Ta5Nb2MoC8 (space group C2/m, No. 12), neutral C vacancy (next to 2 Nb and 4 Ta), 32-atom host supercell / PBEsol / density of states within about 0.4 eV of the Fermi level: 0.355 states/eV per atom
BaBiS2F (space group P4/nmm) / HSE06 / electron effective mass: 0.19 m_e
BaCaNi4Ge2 (space group P-6m2) / HSE06 (remark: doubtful: it includes the strain energy of another functional's geometry) / formation energy: -0.42 eV/atom
PtPbAsO6 (space group P312, No. 149), neutral interstitial As, 27-atom cell, μi = μi(pure element) / PBEsol (remark: doubtful) / formation energy: 0.13 eV